Calculated properties

amorphous HfO2 with 6.7 OH per nm², H2O adsorbed on a full inhibitor layer of isopropanol (bound by iPrOH + OH* → C3H7O* + H2O; 5.0 per nm²), 1.19 nm² cell by optB88-vdW//r2SCAN+rVV10 (remark: r2SCAN+rVV10 missed its lab check on layers' densities and losses; one patch of a glass that a learned potential made) -> E_ads of the molecule (negative = bound) -0.84 eV
TiN(100) (clean surface), MoO2Cl2 adsorbed on a full inhibitor layer of butanoic acid (bound by nPrCOOH → C4H7O2* + ½ H2; 5.6 per nm²), simulation cell cross-section 1.78 nm² by rev-vdW-DF2//r2SCAN+rVV10 (remark: not checked against measurements; the adsorbed precursor is ionized, so this holds only at about one per cell) -> E_ads of the molecule (negative = bound) -0.60 eV